Calculated properties

Formula	System	Method	Remark	Mean high-frequency relative permittivity
tetragonal (P42/nmc) ZrO2 with N on 3.12% of the anion sites and F on 3.12% of the anion sites	variable-cell relaxation to zero stress, Zr32O60N2F2 supercell	HSE06 hybrid DFT	not checked against measurements	4.75